{"compound": "hydroxyl-covered monoclinic ZrO2(-111) with a bridging OH density of 4.5 × 10¹⁴ cm⁻²", "system": "surface Zr atom (bonded to 6 O, and to Cl of the adsorbate; 1.5 Å below the adsorbate-free surface's top heavy atom; one of 2 alike) beside intact adsorbed MoOCl4, 0.75 nm⁻² coverage", "method": "r2SCAN ΔSCF on r2SCAN+rVV10 geometries", "remark": "its lab check passed, but had no case like this; its calibration, in a metal, may not carry over; a bond of the surface opens; less sure for a transition metal in a compound", "Zr 3d5/2 binding energy (referenced to the vacuum level of the adsorbate-free surface, calibrated to one measured line) [eV]": 186.18}